DFT results

Formula  Space group  Case  Method  Remark  Result
AuSnSb  F-43m  -  MS-B86bl  doubtful  average DOS within approximately ±0.2 eV of the Fermi level 0.342 states/eV per atom
MgLaAg2  R-3m  -  HSE06 hybrid DFT  -  average DOS within approximately ±0.2 eV of the Fermi level 0.719 states/eV per atom; avg. Fermi velocity v_F 5.597 10⁵ m/s
Mg2Ni4AsP3  Amm2  +5.4% shear deformation between [100] and [001]  r2SCAN+rVV10+SOC  -  average DOS within approximately ±0.2 eV of the Fermi level 0.417 states/eV per atom; strain energy E_s 4.040 meV per atom; shear stress 1.803 GPa
RuSn2  I4/mcm  biaxially strained by +1.6% in the (100) plane, cell otherwise fixed  r2SCAN-L  -  average DOS within approximately ±0.2 eV of the Fermi level 0.643 states/eV per atom
ordered Sn0.125Si0.375Ge0.5  P3m1  -  GGA-PBEsol  -  average DOS within approximately ±0.2 eV of the Fermi level 0.114 states/eV per atom
Hf2PtSe6  P-3m1  on the lattice of Hf2PtS6  optB88-vdW  -  average DOS within approximately ±0.2 eV of the Fermi level 0.139 states/eV per atom
Au3Ag  Pmm2  at 4.5 GPa  vdW-DF-cx  -  average DOS within approximately ±0.2 eV of the Fermi level 0.331 states/eV per atom; avg. Fermi velocity v_F 10.06 10⁵ m/s
InB4P5  R3m  -  HISS  -  average DOS within approximately ±0.2 eV of the Fermi level 0.092 states/eV per atom
ZrAuCu2  Pmm2  -  optB88-vdW  -  average DOS within approximately ±0.2 eV of the Fermi level 0.519 states/eV per atom; avg. Fermi velocity v_F 4.826 10⁵ m/s
YTiInGa  F-43m  -  r2SCAN+D3(BJ)  not the ground state  average DOS within approximately ±0.2 eV of the Fermi level 0.627 states/eV per atom; avg. Fermi velocity v_F 4.362 10⁵ m/s; spin polarization near the Fermi level 32.33 %; largest single-site spin moment (m_max) 1.480 μ_B
MgIr2Sn2  P-3m1  (11-20) biaxial strain, ε = +1.5%  optB88-vdW  -  average DOS within approximately ±0.2 eV of the Fermi level 0.405 states/eV per atom
ditantalum silicide  I4/mcm  -  vdW-DF3-opt2  -  average DOS within approximately ±0.2 eV of the Fermi level 0.579 states/eV per atom
In4NP3  R3m  -  r2SCAN+SOC  doubtful: the average over energy may be far from the value at the Fermi level itself, and can even change the other way  average DOS within approximately ±0.2 eV of the Fermi level 0.044 states/eV per atom
NbRhCu4  F-43m  -  M06-SX  doubtful: the average over energy may be far from the value at the Fermi level itself, and can even change the other way  average DOS within approximately ±0.2 eV of the Fermi level 0.065 states/eV per atom
Zr2IrNi3  R-3m  -  GGA-PBEsol  -  average DOS within approximately ±0.2 eV of the Fermi level 0.876 states/eV per atom; G_H 94.75 GPa; Young's modulus (Voigt–Reuss–Hill average) 246.9 GPa; elastic tensor component C11 335.2 GPa; elastic tensor component C12 149.2 GPa; elastic tensor component C13 142.8 GPa
Mo2CSi  P6_3/mmc  -  mBEEF  -  average DOS within approximately ±0.2 eV of the Fermi level 0.572 states/eV per atom
ordered Mg3Ga0.5Al0.5  P4/mmm  -  M06-SX  doubtful: the k-mesh, or the interpolation on it, may be too coarse  average DOS within approximately ±0.2 eV of the Fermi level 0.324 states/eV per atom
Ti3Mo3Ge2Si  P-62m  uniaxial strain ∥ [0001]: -1%  HSE06 hybrid DFT  -  average DOS within approximately ±0.2 eV of the Fermi level 0.507 states/eV per atom; strain energy E_s 1.178 meV per atom; σ (uniaxial, tension positive) -2.466 GPa
HfV5  P-3m1  lattice fixed to that of NbV5  GGA-PBEsol  -  average DOS within approximately ±0.2 eV of the Fermi level 1.551 states/eV per atom; direction-averaged ω_p 4.954 eV; basal-plane Drude plasma energy ħω_p 4.695 eV; unscreened plasma frequency along c 5.436 eV; bulk resistivity × MFP, directional mean 6.570 10⁻¹⁶ Ω m²; ρλ perpendicular to the c-axis 6.897 10⁻¹⁶ Ω m²
Nb5Pt  Cmmm  -  r2SCAN meta-GGA  -  average DOS within approximately ±0.2 eV of the Fermi level 0.766 states/eV per atom; G_H 67.88 GPa; Young's modulus (Voigt–Reuss–Hill average) 182.8 GPa; Voigt-Reuss-Hill Poisson ratio ν_VRH 0.347; longitudinal wave speed c_L in a polycrystal 5.255 km s⁻¹; polycrystalline transverse sound velocity 2.544 km s⁻¹
Ba2Pt3  R-3m  -  DFT-LDA  -  average DOS within approximately ±0.2 eV of the Fermi level 0.321 states/eV per atom
Ga3AlN3As  P3m1  -  r2SCAN+SOC  -  average DOS within approximately ±0.2 eV of the Fermi level 0.095 states/eV per atom
Ta5Hg  P4/mmm  -  WC  -  average DOS within approximately ±0.2 eV of the Fermi level 1.076 states/eV per atom
La2Cd4Zn2GaSn  C222  -  PBEsol+D3(BJ)  -  average DOS within approximately ±0.2 eV of the Fermi level 0.393 states/eV per atom